Calculated properties

compound  case  method  remark  decades of uptake selectivity, Ru(0001) over hydroxylated SiC, at 150 °C  decades of uptake selectivity, Ru(0001) over hydroxylated SiC, at 250 °C  decades of uptake selectivity, Ru(0001) over hydroxylated SiC, at 350 °C
bare Ru(0001) versus 4H-SiC(0001), with one OH on each top Si atom  initial uptake of tricarbonyl(trimethylenemethane)ruthenium after the inhibitor aniline (100 Pa; a full layer wherever it stays), precursor supplied at 10 Pa  transition-state theory on rev-vdW-DF2//r2SCAN+rVV10 (no better than guessing on published processes)  this method missed its lab check on sticking probabilities; first steps on ideal surfaces, not a film's selectivity; this approach missed its lab check on selectivity; uptake on Ru(0001) may be too high; uptake on hydroxylated SiC may be too high  22.6  19.0  16.5